{"formula": "La2SeSHF", "sg": "P3m1, #156", "case": "1 + 1 superlattice", "xc": "DFT (PBEsol)", "bulk modulus B0 [GPa]": 87}
{"formula": "Sr2MgAl", "sg": "P4mm", "xc": "SevenNet-0 (machine-learned potential)", "bulk modulus B0 [GPa]": 15}
{"formula": "Zn2Cd2BeTe5", "sg": "R3m, #160", "xc": "PET-OMat-S (machine-learned potential)", "bulk modulus B0 [GPa]": 40}
{"formula": "Ta3W2Mo", "sg": "Cmmm", "xc": "DFT (PBEsol)", "bulk modulus B0 [GPa]": 257}
{"formula": "LaInTe2", "sg": "R3m, #160", "xc": "MACE-MPA-0 (machine-learned potential)", "bulk modulus B0 [GPa]": 23}
{"formula": "SnAuTi4C2", "sg": "P-6m2, #187", "xc": "PET-OMAD-S (machine-learned potential)", "bulk modulus B0 [GPa]": 146}
{"formula": "CuGeSb", "sg": "P213, #198", "xc": "PET-OMAD-S (machine-learned potential)", "bulk modulus B0 [GPa]": 84}
{"formula": "Nb8WTa", "sg": "P-1, #2", "xc": "MACE-MPA-0 (machine-learned potential)", "bulk modulus B0 [GPa]": 188}